DFT results

| formula | symmetry | case | theory | remark | result |
|---|---|---|---|---|---|
| Si2 W1 | I4/mmm, no. 139 | C11b structure, in uniaxial strain normal to (110), lateral lattice held | r2SCAN meta-GGA | - | volume change (at 1.2% tensile strain) 1.2 %; volume change (at 3% tensile strain) 3.0 %; volume change (at 6% tensile strain) 6.0 %; volume change (at 9% tensile strain) 9.0 % |
| amorphous SiO2 surface with an OH density of 4.1 nm⁻² | - | reaction O-H* + (O)2AlCl* → (O)3Al* + HCl (later ligand exchange; following O-H* + AlCl3 → O-AlCl2* + HCl and then O-H* + O-AlCl2* → (O)2AlCl* + HCl; the grafted Al is bonded to two O and one OH of the surface), 1.45 nm² cell | r2SCAN+rVV10 | this method missed its lab check on barriers; one patch of a glass that a learned potential made | activation barrier 1.04 eV; reverse barrier (from the adsorbed products) 0.00 eV; overall barrier (largest rise from any state to a later one, desorption included) 1.50 eV |
| Al3 Sc1 | Pm-3m, no. 221 | tantalum atom occupying an aluminum lattice site, rich limits set by the pure elements or spontaneous vacancies, ignoring other compounds | optB86b-vdW on r2SCAN geometries | not checked against measurements | solution energy (Al-rich, Ta from bulk Ta) 1.26 eV; solution energy (Sc-rich, Ta from bulk Ta) 0.62 eV |
| ZnEt2 adsorbed on amorphous HfO2 with 6.7 F per nm² | - | coverage 0.84 per nm², intact | r2SCAN+rVV10 | not checked against measurements; one small patch, and a learned potential made the glass; the surface is metastable, as it has a lower form; a bond of the surface opens | adsorption energy (negative if bound) -1.22 eV |
| O-site Cl dopant in a-InGaZnO4 (270 K/ps quench) | - | at an O site originally bonded to Zn at 1.89 Å, Zn at 1.95 Å, Zn at 2.10 Å, In at 2.17 Å, Fermi level at the conduction band minimum, against ½Cl2 and ½O2 | HSE06 hybrid DFT | a learned potential made the glass; not checked against measurements; one site in one model; includes a lasting rearrangement of the glass | formation energy (charge +1) 0.81 eV; formation energy (charge -1) 1.51 eV |
| freestanding rutile-type SnO2 (P42/mnm) nanosheet with (101) faces and a thickness of 6 cation layers | - | with 1 × (O added as a peroxide) on each face per 27 Å² cell | r2SCAN+rVV10 | not checked against measurements | mean bond length in cation layer 1 (counted from the surface, mean of both faces) 2.043 Å; mean bond length in cation layer 2 (counted from the surface, mean of both faces) 2.060 Å; mean bond length in cation layer 3 (counted from the surface, mean of both faces) 2.061 Å |
| reaction SiI3N(C(CH3)(NCH3))(CH3)* → SiI2N(C(CH3)(NCH3))(CH3)* + I* on Sc/Si-terminated ScSi(010) (axes c < a < b) | - | - | harmonic transition-state theory on rev-vdW-DF2 | this method missed its lab check on barriers; the program warned about an electronic state; it probably has a faster way to split; no saddle, as the path falls straight to the products; a reactant or product has no intact minimum; further bonds break past the saddle | log10 of the backward rate constant in s⁻¹ (300 °C, per site at unit coverages) -8.5 |
| excess Al atom dissolved in fluorosilicate glass (SiOF) at 7% F | - | charge +1, mean over cells | PBEsol on r2SCAN geometries | not checked against measurements; the glass is a bond-switching model | barrier to migrate 10 Å from its lowest site 2.32 eV |